With PBEsol, we obtain for Ta2Si (space group I4/mcm) an energy of formation of -0.60 eV/atom. In experiments on it, the formation enthalpy is -126 kJ/mol, or -0.435 eV/atom (298 K).
Calculations on Nb3Ta2Mo2 (space group R-3m, #166) with PET-OMAD-S (machine-learned potential) yield an energy of formation of -0.10 eV/atom.
With optB88-vdW, we obtain for NbRuIr2 (space group P4/mmm) an energy of formation of -0.52 eV/atom.
Calculations on La2C2N4ClF (space group Pm, #6) with vdW-DF-C09 (remark: doubtful: it includes the strain energy of another functional's geometry) yield an energy of formation of -1.71 eV/atom.
With r2SCAN, we obtain for MgTaIr2 (space group P4/mmm, #123) an energy of formation of -0.60 eV/atom.
With LDA, we obtain for Ti6ZnBi2 (space group P-62m) (remark: doubtful: it includes the strain energy of another functional's geometry) an energy of formation of -0.15 eV/atom.
With HSE06+D3(BJ), we obtain for C16H22O8 (space group P-1, #2) an energy of formation of -0.41 eV/atom.
With r2SCAN, we obtain for LaCuNb2O7Cl (space group P4/mmm, #123) an energy of formation of -2.72 eV/atom.
Calculations on SrNiSn3 (space group I4mm, #107) with PBEsol yield an energy of formation of -0.49 eV/atom.
With r2SCAN, we obtain for CsAlS2 (space group R-3m, #166) an energy of formation of -1.27 eV/atom.
With SevenNet-l3i5 (machine-learned potential), we obtain for FePdNi (space group Amm2, #38) an energy of formation of -0.07 eV/atom.
With r2SCAN, we obtain for Y6Te2S (space group C2/m, #12) (remark: doubtful: the cell's symmetry or starting geometry may have kept it from a lower structure) an energy of formation of -1.11 eV/atom.
With r2SCAN, we obtain for Ca3Hg (space group Cmcm, #63) an energy of formation of -0.34 eV/atom. As measured, Ca3Hg (Pnma) has a formation enthalpy of -118 kJ/mol (298 K, Knudsen effusion mass spectrometry).
With PBEsol, we obtain for ScTe (space group P63/mmc, #194) an energy of formation of -1.22 eV/atom.
Calculations on YInS2 (space group R-3m) with SCAN+rVV10 yield an energy of formation of -1.67 eV/atom.
With PBEsol, we obtain for Sn2Te (space group C2/m) an energy of formation of -0.11 eV/atom.
Calculations on Sn4Zn4Se7Te (space group P3m1, #156) with PET-OMat-S (machine-learned potential) yield an energy of formation of -0.45 eV/atom.
With PBEsol, we obtain for Ni5Ag3In4 (space group P3m1) an energy of formation of 0.01 eV/atom.
With PBEsol, we obtain for CaCrF5 (space group Immm, #71) (remark: doubtful: it relaxed to a cell whose proportions differ from the given one's by over 8%) an energy of formation of -3.18 eV/atom.
Calculations on Sc3VIr4 (space group R-3m) with TM (remark: doubtful: it includes the strain energy of another functional's geometry) yield an energy of formation of -0.71 eV/atom.
With WC, we obtain for Hg4SSe2Te (space group P4mm) (remark: doubtful: it includes the strain energy of another functional's geometry) an energy of formation of -0.09 eV/atom.
With PBEsol, we obtain for VRuCoNi (space group Pmmm, #47) an energy of formation of -0.18 eV/atom.
With PBEsol, we obtain for ZrTaGaC (space group P-3m1, #164) (P-3m1-type order, 17% pairs of dissimilar atoms) an energy of formation of -0.70 eV/atom.
Calculations on chalcopyrite CuGaS2 with PBEsol yield an energy of formation of -0.62 eV/atom.
Calculations on Ru2As2TeSe (space group P-1, #2) with r2SCAN+rVV10 (remark: doubtful: it includes the strain energy of another functional's geometry) yield an energy of formation of -0.50 eV/atom.
Calculations on HgCd4S2Te3 (space group R3m, #160) with WC (remark: doubtful: it includes the strain energy of another functional's geometry) yield an energy of formation of -0.36 eV/atom.
Calculations on Mo2Mn3Al (space group Cmmm) with r2SCAN yield an energy of formation of 0.07 eV/atom.
Calculations on Eu2Zn2SiGe (space group P-6m2, #187) with r2SCAN yield an energy of formation of -0.64 eV/atom.
With HSE06, we obtain for SnSc2Se2Te2 (space group P1, #1) an energy of formation of -1.14 eV/atom.
Calculations on WCo6Al5 (space group Cmmm, #65) (spin-polarized, FM) with r2SCAN (remark: doubtful: it includes the strain energy of another functional's geometry) yield an energy of formation of -0.46 eV/atom.
Calculations on Na2Cd2AsP (space group P-4m2, #115) with r2SCAN yield an energy of formation of -0.45 eV/atom.
Calculations on CaPtSn (space group P213, #198) with PET-OMat-S (machine-learned potential) yield an energy of formation of -0.76 eV/atom.